DFT results

crystal; case; theory; d(Ta–C) for the bond broken by the reaction [Å]; MBO(Ta–C) for the bond broken during the reaction; d(H–N) for the bond broken by the reaction [Å]; MBO(H–N) for the bond broken during the reaction; r(Ta–N) for the bond made in the reaction [Å]; Ta-N MBO (bond formed on reaction)
product complex of the gas-phase protolysis TaCp(CO)4 + N2H4 → Ta(NH2NH)(CO)4 + CpH; multiplicity = 1; ωB97X-D3(BJ); 2.95; 0.34; 2.66; 0.00; 2.09; 1.30